Computed values

| crystal | space group | theory | remark | result |
|---|---|---|---|---|
| Pt3Bi4 | C2/m | r2SCAN meta-GGA | - | N(EF) 0.46 per eV per atom |
| Rb3Tb2DyTe6 | C2/m | r2SCAN+rVV10 shifted to the HSE06 gap | - | RI (λ = 589 nm, ⊥ ab plane) 2.57; refractive index at 589 nm for light polarized along a 2.84; RI at 589 nm (along b) 2.84 |
| RbBiNb2O7 | Pmc21 | r2SCAN shifted to the HSE06 gap | - | threshold energy for direct absorption of 1 per micrometer 4.37 eV; calculated absorption edge offset above Eg 0.48 eV; threshold energy for direct absorption of 10 per micrometer 4.76 eV; 589 nm absorption coefficient due to k-conserving transitions 0.00 per μm; ideal solar conversion efficiency of a 0.5 micron thick PV cell without phonon-assisted absorption 0.0 % |
| Pd6ZnSb2 | P-62m | r2SCAN meta-GGA | - | Pd–Zn nearest-neighbor distance 2.54 Å; Pd–Sb nearest-neighbor distance 2.62 Å |
| La6SnAs2Se3 | C2/m | r2SCAN+rVV10 | - | La 5d PDOS at EF (states/eV/La atom) 0.50; La 4f PDOS at EF (states/eV/La atom) 0.084; Sn 5s PDOS at EF (states/eV/Sn atom) 0.001; Sn 5p PDOS at EF (states/eV/Sn atom) 0.23; As 4s PDOS at EF (states/eV/As atom) 0.001; As 4p PDOS at EF (states/eV/As atom) 0.061 |
| Sr3Pt4In7 | C2/m | r2SCAN meta-GGA | - | Pt 5d electron count per atom (filled states) 9.2; mean energy of the filled platinum 5d states measured from the Fermi level -3.09 eV; In 5s electron count per atom (filled states) 1.2; mean energy of the filled indium 5s states measured from the Fermi level -5.65 eV; In 5p electron count per atom (filled states) 2.2; mean energy of the filled indium 5p states measured from the Fermi level -2.99 eV |
| Sc6Rh5Au | Cmmm | r2SCAN meta-GGA | metallic, and in good metals electrons carry most of the heat | bulk/shear modulus ratio 3.59; compressional wave velocity 4.96 km s⁻¹; vt 2.23 km s⁻¹; average speed of sound 2.52 km s⁻¹; Debye temperature 292 K; κL,min 0.79 W m-1 K-1 |
| Al(SO4)F | C2/c | r2SCAN meta-GGA | - | average Bader charge of Al 2.64 e; average Bader charge of S 4.17 e; average Bader charge of O -1.48 e; average Bader charge of F -0.89 e |
| C19H15FeNO3 | P-1 | r2SCAN+rVV10 | - | me* 33.00 m0 |
| CeIr3B2 | P6/mmm | r2SCAN meta-GGA | - | magnetization M 0.14 Bohr magnetons per atom |
| FePd4ZnGa2 | P4/mmm | r2SCAN meta-GGA | - | magnetization M 0.00 Bohr magnetons per atom |
| Cs2InAmI6 | Fm-3m | HSE06 hybrid DFT | - | calculated bandgap 0.00 eV |